Crystal	Symmetry	Case	Method	Ratio of coherences' conductivity κ<sub>C</sub> to total lattice thermal conductivity at room temperature (Boltzmann equation, machine-learned force field) [%]	Four-phonon scattering fraction for heat-carrying phonons at room temperature (BTE, MLIP) [%]	κ-weighted median phonon MFP (MLIP, BTE, 300 K) [nm]	κ<sub>L</sub> along a at room temperature (MLIP, BTE) [W m⁻¹ K⁻¹]	bb component of the lattice thermal conductivity tensor at room temperature (BTE with MLIP force constants) [W m⁻¹ K⁻¹]	c-axis lattice thermal conductivity at room temperature from the Boltzmann transport equation with a machine-learned potential [W m⁻¹ K⁻¹]
Tl<sub>2</sub>Pb<sub>2</sub>O<sub>3</sub>	P2<sub>1</sub>/c, no. 14	temperature: 300	Boltzmann equation in PET-MAD, on a structure that the potential relaxed and DFT didn't	44.35	12.6	6.1	0.43	0.62	0.86
NiAlO2	R-3m	temperature: 300	Boltzmann equation in PET-OMat, on a structure that the potential relaxed and DFT didn't	0.61	18.5	25.9	27.96	27.96	38.35
RbMgAs	P4/nmm	temperature: 300	Boltzmann equation in PET-MAD, on a structure that the potential relaxed and DFT didn't	1.56	10.5	26.7	4.37	4.37	1.29